Calculated properties

At the PBE0-D3(BJ)/SMD//B3LYP-D4 level, the aqueous Si(OSiH₃)₃-OH + H₃PO₄ + H₃O⁺ reaction (Si–O cleavage, SiO₂ cluster model) (associative route in 1 M pre-associated etchant with 3 extra explicit solvent waters) (remark: this method missed its lab check; in ωB97M-V/SMD it lies below a neighboring minimum, so is no barrier from that side) shows a Gibbs energy of the second transition state relative to the separated reactants (Si-O breaks, 25 °C) of 51.6 kJ/mol.
At the r2SCAN+rVV10 level, a zero-bias junction of w-Al₀.₆₇Sc₀.₃₃N(0001) with Ru-terminated RuAl(001) on both sides (thickness 8 cation layers, zigzag-chain ordering of the minority cation, RuAl in the CsCl structure strained to the film's in-plane lattice, single domain, abrupt interfaces) (remark: not checked against measurements; the electrode is strained by up to 5.5%) shows an out-of-plane electric field in the film (negative if it opposes the polarization) of -3.7 MV/cm.
According to r²SCAN, an In atom (bonded to 6 O; 3.82 Å from the defect) at an O vacancy (charge +2; the missing O was bonded to 1 In and 4 Zn; nearest metals Zn at 2.0 Å, Zn at 2.0 Å, In at 2.3 Å, Zn at 2.8 Å and Zn at 2.9 Å) in amorphous InZnO_x (In/Zn = 1/3) (remark: such values missed their lab check, which had only other elements; a learned potential made the glass; the sign means little, as η is near 1) has a quadrupole coupling C_Q of ¹¹⁵In of 203 MHz and a field-gradient asymmetry η of 0.93.
According to rev-vdW-DF2, an adlayer of RuCp on Ru(0001) (1.59 nm² cell) (remark: a forced packing, past saturation) has a work function (5.0 per nm²) of 4.00 eV and a mean Bader charge per adsorbate (5.0 per nm²) of -0.04 e.
At the collision-limit rate theory on ωB97M-V//ωB97X-D3(BJ) level, the gas-phase ligand exchange YCl3 + Si2H6 → YHCl2 + SiH3SiH2Cl (remark: not checked against measurements; no saddle was found, and the real rate may be far lower) shows a log10 of an upper bound on the rate constant in cm³ molecule⁻¹ s⁻¹ (100 °C, high-pressure limit) of -27.9, a log10 of an upper bound on the rate constant in cm³ molecule⁻¹ s⁻¹ (200 °C, high-pressure limit) of -23.6, a log10 of an upper bound on the rate constant in cm³ molecule⁻¹ s⁻¹ (300 °C, high-pressure limit) of -20.8 and a log10 of an upper bound on the rate constant in cm³ molecule⁻¹ s⁻¹ (400 °C, high-pressure limit) of -18.8.
At the PBE0-D3(BJ)/SMD//B3LYP-D4 with no outer waters and a literature proton hydration energy level, the dissociation of [CoF₂(H₂O)₄]⁺ into [CoF₂(OH)(H₂O)₃] and H⁺ in aqueous solution (remark: the same calculation in ωB97M-V/SMD missed its lab check; the method's mean absolute error on like measurements is 4.1 log units; a closed shell was kept, though an open one is lower) shows a pKa at 25 °C of 3.8.
According to LAK on r2SCAN geometries, a Zn atom (bonded to 4 O and 1 H; to 4 O without the defect; 1.91 Å from the defect) at interstitial H (charge -1; as H on metal; nearest metals In at 1.7 Å, Zn at 1.9 Å, Ga at 2.3 Å, Ga at 2.9 Å and In at 3.3 Å) in amorphous indium gallium zinc oxide with an atomic ratio of In:Ga:Zn = 1:3:2 (remark: such values missed their lab check; a learned potential made the glass; usually not the lowest form at this charge) has a quadrupole coupling C_Q of ⁶⁷Zn of -22.8 MHz.
According to r2SCAN+rVV10, GaMe3 adsorbed on fluorinated α-Al2O3(0001), with 15.3 bridging F per nm² (molecular adsorbate, areal density 0.73 nm⁻²) has a shortest nonbonded distance from adsorbate Ga to surface F of 3.20 Å.
At the r²SCAN level, a Zn atom (neighbours O at 1.85, 1.96 and 2.06 Å; nearest metal Zn at 2.57 Å; 1.89 Å from the defect) with the most spin in its sphere at an O vacancy (charge +1; the missing O was bonded to 1 In, 1 Ga and 2 Zn; nearest metals Zn at 1.9 Å, Zn at 1.9 Å, Ga at 2.0 Å, In at 2.4 Å and In at 3.3 Å) in amorphous indium gallium zinc oxide with an atomic ratio of In:Ga:Zn = 2:3:1 (remark: not checked against measurements; a learned potential made the glass; the structure isn't a minimum in HSE06; the isotropic part lacks core polarization; this form is never the stable one in HSE06) shows an isotropic ⁶⁷Zn hyperfine coupling of 264 MHz, a principal ⁶⁷Zn hyperfine value (smallest in size) of 251 MHz, a principal ⁶⁷Zn hyperfine value (middle in size) of 255 MHz and a principal ⁶⁷Zn hyperfine value (largest in size) of 288 MHz.
At the HSE06 level, a single oxygen vacancy near the interface between (100)-oriented orthorhombic Hf₀.₅Zr₀.₅O₂ and the amorphous SiO₂ beneath it (interface 2, 5.7 Å deep in orthorhombic Hf₀.₅Zr₀.₅O₂, 2 bonds to Hf and 1 to Zr) (remark: one site in one model; this method missed its lab check) shows an isotropic Zr-91 hyperfine coupling of the atom with the most spin (charge state -1) of 26.8 MHz.
At the scalar-relativistic CCSD(T) level, a pair of neutral Ir atoms in vacuum (lowest state found, classical two-body scattering using the repulsive portion of V(R), COM collision energy) (remark: not checked against measurements; less sure, as one determinant describes the pair poorly) shows a momentum-transfer cross section (at 100 eV) of 5.26 Å² and a momentum-transfer cross section (at 300 eV) of 3.65 Å².
At the r²SCAN level, an O atom (neighbours Ga at 1.84 Å (which has 3 O), Ga at 2.02 Å (5 O), In at 2.05 Å (5 O); 2.91 Å from the defect) at an O vacancy holding one H (charge -1; as H on metal; the missing O was bonded to 2 In and 1 Ga; nearest metals Ga at 1.9 Å, In at 2.2 Å, In at 2.5 Å, In at 3.5 Å and In at 3.7 Å) in amorphous In-Ga-Zn oxide (In:Ga:Zn = 3:1:1) (remark: not checked against measurements; a learned potential made the glass; it may ionize in a larger cell; metals trap two of the electrons, and in HSE06 such forms are almost never as stable as charge +1; without the cell's charged background, about 0.2 eV higher per unit of positive charge; with the core hole its sign may differ) shows an initial-state O 1s binding-energy shift (relative to its element's mean in the defect-free film) of -0.22 eV and an initial-state O 1s binding-energy shift (relative to the same atom without the defect) of -0.65 eV.
At the LDA level, tetragonal HfO₂ in P42/nmc with non-compensating O vacancies at 3.12% of the O sites (Hf₃₂O₆₂ supercell, cell shape and volume relaxed to zero stress) (remark: the same calculation in r2SCAN+rVV10 missed its lab check; functionals disagree widely) shows a mean static permittivity (at fixed strain) of 59.1, a lowest principal static permittivity (at fixed strain) of 18.8, a middle principal static permittivity (at fixed strain) of 69.7 and a highest principal static permittivity (at fixed strain) of 88.8.
At the r²SCAN level, an O atom (bonded to 1 In, 1 Ga and 1 Zn; 3.92 Å from the defect) at an O vacancy holding one H (charge +1; as H on metal; the missing O was bonded to 1 Ga and 2 Zn; nearest metals Ga at 1.6 Å, Zn at 2.0 Å, Zn at 2.1 Å, Zn at 3.4 Å and Ga at 3.6 Å) in amorphous InGaZnO₄ with a low mass density of 5.24 g cm⁻³ (remark: such values missed their lab check; a learned potential made the glass) shows a quadrupole coupling C_Q of ¹⁷O of 2.81 MHz and a field-gradient asymmetry η of 0.58.
According to ωB97M(2)//PBE0-D3(BJ), the gas-phase reaction Hf(tBu)(NMe2)3 → HfH(NMe2)3 + Me2C=CH2 (remark: not checked against measurements) has an activation enthalpy at 298 K (one step) of 142.6 kJ/mol.
At the PBEsol + dilute-defect thermodynamics level, a scandium-on-aluminum antisite (Sc_Al) in ScAl₂ (Fd3̄m) (remark: not checked against measurements) shows an effective (Arrhenius) formation energy at 300 °C (stoichiometric crystal) of 1.42 eV, an effective (Arrhenius) formation energy at 300 °C (0.2 at.% excess Al) of 2.84 eV and an effective (Arrhenius) formation energy at 300 °C (0.2 at.% excess Sc) of 0.00 eV.
According to r2SCAN+rVV10//rev-vdW-DF2, an adlayer of MoCp on Mo(110) (supercell area of 1.75 nm²) (remark: not checked against measurements) has a mean formation energy per adsorbate (0.6 per nm², against Mo(s), CH4(g) and H2(g)) of 5.58 eV, a mean formation energy per adsorbate (1.7 per nm², against Mo(s), CH4(g) and H2(g)) of 4.95 eV, a mean formation energy per adsorbate (2.9 per nm², against Mo(s), CH4(g) and H2(g)) of 5.07 eV, a mean formation energy per adsorbate (3.4 per nm², against Mo(s), CH4(g) and H2(g)) of 5.07 eV and a mean formation energy per adsorbate (4.0 per nm², against Mo(s), CH4(g) and H2(g)) of 5.16 eV.
According to r2SCAN-D4//ωB97X-D3(BJ), the gas-phase EI fragmentation pathway SiFClI + e⁻ → SiClI + F⁺ + 2e⁻ (remark: not checked against measurements) has a thermochemical threshold energy at 0 K of 22.43 eV.
According to LAK with a full core hole on r2SCAN geometries, an O atom (of a hydroxyl; neighbours In at 2.18 Å (which has 6 O), Zn at 2.20 Å (6 O), In at 2.25 Å (6 O); H at 0.978 Å; 0.98 Å from the defect) at interstitial H (charge +1; as a hydroxyl; nearest metals In at 2.6 Å, Zn at 2.6 Å, In at 2.6 Å, In at 2.6 Å and In at 2.7 Å) in amorphous indium gallium zinc oxide with an atomic ratio of In:Ga:Zn = 5:1:3 (broadening of 1 eV, energy axis shifted so the ZnO peak matches experiment) (remark: such values missed their lab check; a learned potential made the glass) has an onset of the O K-edge absorption (where the cross-section reaches 0.25 Mb) of 533.54 eV, a centroid of the O K-edge absorption (over 528 to 548 eV) of 539.19 eV, a peak energy of the O K-edge absorption (1st of 2 peaks) of 536.5 eV and a peak energy of the O K-edge absorption (2nd of 2 peaks) of 540.4 eV.
According to PBE0-D3(BJ)/SMD//B3LYP-D4 with no outer waters and a literature proton hydration energy, the aqueous half-reaction [Ru(NO3)(H2O)5]²⁺ + e⁻ ⇌ [Ru(NO3)(H2O)5]⁺ (ligand, in any protonation state: nitrate) (remark: the same calculation in ωB97M-V/SMD missed its lab check; the method's mean absolute error on like measurements is 0.38 V) has a standard reduction potential vs SHE of 0.67 V.
At the r2SCAN+rVV10 level, Al4/Ir(111) (lowest-energy geometry found, no chemical reaction with the support) (remark: this method missed its lab check) shows a binding energy per atom against isolated adatoms (positive if bound) of 0.15 eV, an energy to detach one atom as an isolated adatom of 0.11 eV, an energy per atom relative to the bulk metal of -1.18 eV, a binding energy per atom against free atoms (positive if bound) of 4.92 eV and an energy to split into adsorbed clusters of 2 and 2 atoms of 0.50 eV.
At the ωB97X-D3(BJ) level, gaseous ZrF4(NH3)⁻ (doublet, anion of: amminetetrafluorozirconium) (remark: the ion is at best metastable) shows a largest F-Zr-N angle of 166 degrees.
According to r²SCAN, a hydrogen–hydrogen defect pair (Hᵢ–Hᵢ) in A-type lanthana (defect charge +2, O site with CN = 4, host d(O–La) = 2.37–2.45 Å) has a Bader charge of O (one atom 3.6 Å from the defect's centre) of -1.37 e, a Bader charge of O (mean over 2 atoms 3.7 Å from the defect's centre) of -1.37 e, a Bader charge of O (one atom 3.8 Å from the defect's centre) of -1.36 e, a Bader charge of La (one atom 3.9 Å from the defect's centre) of 2.08 e and a Bader charge of O (one atom 4.1 Å from the defect's centre) of -1.36 e.
At the r2SCAN with HSE06 band edges level, substitutional lanthanum on the silicon site (La_Si) in 4H-silicon carbide (lattice site of multiplicity 2 and Wyckoff letter a, bonded to 4 C, bond lengths averaging 1.88 Å) (remark: this method missed its lab check on levels) shows a zero phonon line (electron capture at charge 0) of 1.84 eV, a relaxation energy (electron capture at charge 0) of 0.42 eV, a mean phonon energy (electron capture at charge 0) of 71 meV, a lower bound on the Huang Rhys factor (electron capture at charge 0) of 6.0, a classical barrier to nonradiative capture (electron capture at charge 0) of 1.19 eV and an emission width at 300 K (electron capture at charge 0) of 0.44 eV.